Calculated properties

| Crystal | Symmetry | System | Theory | Remark | Result |
|---|---|---|---|---|---|
| TaNb3AsP3 | Cm | neutral As-on-Nb antisite (site 1 of 6), 32-atom cell | LDA | - | average DOS within approximately ±0.4 eV of the Fermi level 0.369 states/eV per atom |
| Y6RuSb2 | P-62m | neutral Y vacancy (11-fold site), 27-atom cell | GGA-PBEsol | - | average DOS within approximately ±0.4 eV of the Fermi level 0.979 states/eV per atom |
| cubic MgRhSb | F4̄3m, No. 216 | - | r²SCAN | - | average DOS within approximately ±0.4 eV of the Fermi level 0.567 states/eV per atom |
| Pd2Au7CuSn6 | Pm | Ag substituting for Au (site 5 of 7), 7.14% Ag | HSE | doubtful: the cells may differ in a second way, such as a distortion that only some of them made, so their differences needn't come from the stated change | average DOS within approximately ±0.4 eV of the Fermi level 0.278 states/eV per atom |
| pyrite-type palladium diselenide | - | - | r2SCAN+rVV10 | - | average DOS within approximately ±0.4 eV of the Fermi level 0.551 states/eV per atom |
| tetragonal Pt₄PdCu₄ | I4/mmm, No. 139 | neutral H interstitial, supercell of 27 atoms | HISS | - | average DOS within approximately ±0.4 eV of the Fermi level 0.353 states/eV per atom |
| hexagonal SrPt₃Si₂ | P6₃/mmc, No. 194 | Ir-on-Pt substitution (7-fold site), site fraction 1/18 | GGA-PBEsol | doubtful | average DOS within approximately ±0.4 eV of the Fermi level 0.422 states/eV per atom |
| Sc3InO | Pm-3m | neutral O vacancy, 35-atom cell | OFR2 | - | average DOS within approximately ±0.4 eV of the Fermi level 0.779 states/eV per atom |
| tetragonal MgTa₂Pd₉ | P4/mmm, No. 123 | neutral N interstitial, supercell of 24 atoms | GGA-PBEsol | - | average DOS within approximately ±0.4 eV of the Fermi level 0.316 states/eV per atom |
| hexagonal Ca₂Mg₆Y | P6/mmm, No. 191 | - | OFR2 | - | average DOS within approximately ±0.4 eV of the Fermi level 0.820 states/eV per atom |
| Nb4InC2Se | P-6m2 | - | optB86b-vdW | - | average DOS within approximately ±0.4 eV of the Fermi level 0.460 states/eV per atom |
| Sc3NiZn2 | C2/m | Pt substituting for Ni, 1 in 4 | MS1 | - | average DOS within approximately ±0.4 eV of the Fermi level 0.648 states/eV per atom |
| cubic WCr₂ | Fd3̄m, No. 227 | neutral Cr antisite on the W site, supercell of 24 atoms | AM05 | - | average DOS within approximately ±0.4 eV of the Fermi level 1.286 states/eV per atom; spin polarization P close to the Fermi level 1.41 %; net magnetic moment of the simulation cell (spin only) 3.078 μB; largest single-site spin moment (m_max) 1.797 μB |
| tetragonal Zr₄Pd₄Cu₄Ga₂AlIn | I4̄2m, No. 121 | - | GGA-PBEsol | - | average DOS within approximately ±0.4 eV of the Fermi level 0.412 states/eV per atom; mixing enthalpy with respect to P4̄m2 Zr₂Pd₂Cu₂GaAl and P4̄m2 Zr₂Pd₂Cu₂GaIn -7.109 meV atom⁻¹ |
| CeFeGe3 | Fmm2 | - | LDA | doubtful: the average over energy may be far from the value at the Fermi level itself, and can even change the other way | average DOS within approximately ±0.4 eV of the Fermi level 1.759 states/eV per atom |
| monoclinic Hf₃W₂Ti₃Si₈ | Pm, No. 6 | In-on-Si substitution (site 8 of 8), site fraction 1/16 | r²SCAN | doubtful: the cells may differ in a second way, such as a distortion that only some of them made, so their differences needn't come from the stated change | average DOS within approximately ±0.4 eV of the Fermi level 0.445 states/eV per atom |
| tetragonal Sr₂RuNiSi₂ | P4̄m2, No. 115 | - | r²SCAN | - | average DOS within approximately ±0.4 eV of the Fermi level 0.502 states/eV per atom; isotropic shear modulus μ (Hill approximation) 30.03 GPa; Hill-averaged Young's modulus 71.59 GPa; C11 125.9 GPa; C12 30.11 GPa; C13 19.05 GPa |
| L12 Fe₃Pt | Pm3̄m, No. 221 | Co-on-Fe substitution, site fraction 1/24 | GGA-PBEsol | - | average DOS within approximately ±0.4 eV of the Fermi level 1.201 states/eV per atom; spin polarization P close to the Fermi level -25.98 %; net magnetic moment of the simulation cell (spin only) 63.98 μB; largest single-site spin moment (m_max) 2.666 μB |
| tetragonal Ca₂Cu₄AlGe₃ | P4̄m2, No. 115 | neutral Cu vacancy defect (site 3 of 3), supercell of 30 atoms | HSE | - | average DOS within approximately ±0.4 eV of the Fermi level 0.341 states/eV per atom |
| tetragonal Ru₂CuAl₃ | P4/nmm, No. 129 | - | AM05 | - | average DOS within approximately ±0.4 eV of the Fermi level 0.348 states/eV per atom |
| monoclinic Ti₄Ni₄GeSi₃ | Pm, No. 6 | Sc-on-Ti substitution (next to 1 Ge, 6 Ni and 4 Si), with 12.5% scandium | GGA-PBEsol | - | average DOS within approximately ±0.4 eV of the Fermi level 0.594 states/eV per atom |
| monoclinic Mn₈Os₂SiGe | C2/m, No. 12 | - | HSEsol | - | average DOS within approximately ±0.4 eV of the Fermi level 0.506 states/eV per atom; spin polarization P close to the Fermi level -25.96 %; largest single-site spin moment (m_max) 3.789 μB |
| orthorhombic Sr₂Ag₄GaSn₃ | C222, No. 21 | Ba-on-Sr substitution, site fraction 1/6 | BEEF-vdW | - | average DOS within approximately ±0.4 eV of the Fermi level 0.507 states/eV per atom |
| trigonal AgAl₅ | P3m1, No. 156 | Cd-on-Al substitution (site 6 of 10), site fraction 1/40 | LAK | - | average DOS within approximately ±0.4 eV of the Fermi level 0.334 states/eV per atom |
| cubic TiWMn₄ | F4̄3m, No. 216 | - | HSE | - | average DOS within approximately ±0.4 eV of the Fermi level 0.809 states/eV per atom |
| tetragonal Y₂Pd₄ZnSi₃ | P4̄m2, No. 115 | neutral native Y interstitial, supercell of 30 atoms | HISS | - | average DOS within approximately ±0.4 eV of the Fermi level 0.323 states/eV per atom |
| 4Hb-tantalum disulphide | P6₃/mmc, No. 194 | Ni-on-Ta substitution (site 1 of 2), with 25% nickel | TM | - | average DOS within approximately ±0.4 eV of the Fermi level 0.477 states/eV per atom; spin polarization P close to the Fermi level -0.74 %; net magnetic moment of the simulation cell (spin only) 0.108 μB; largest single-site spin moment (m_max) 0.030 μB |
| tetragonal Ni₉ZnGa₂ | P4/mmm, No. 123 | Ag-on-Ni substitution (site 3 of 4), site fraction 1/36 | r²SCAN | - | average DOS within approximately ±0.4 eV of the Fermi level 0.729 states/eV per atom; spin polarization P close to the Fermi level -52.84 %; net magnetic moment of the simulation cell (spin only) 12.76 μB; largest single-site spin moment (m_max) 0.537 μB |
| delta′-NbN | P63/mmc | - | WC | - | average DOS within approximately ±0.4 eV of the Fermi level 0.219 states/eV per atom |
| rhombohedral SnGe₁₁ | R3, No. 146 | As-on-Ge substitution (site 2 of 7), site fraction 1/44 | LDA | - | average DOS within approximately ±0.4 eV of the Fermi level 0.147 states/eV per atom |
| tetragonal Pt₃Al | P4/mbm, No. 127 | - | vdW-DF3-opt2 | - | average DOS within approximately ±0.4 eV of the Fermi level 0.536 states/eV per atom |
| Rh3Ni3Cu2Al8 | P4/mmm | neutral Cu-on-Rh antisite (site 1 of 3), 32-atom cell | HSE | - | average DOS within approximately ±0.4 eV of the Fermi level 0.240 states/eV per atom |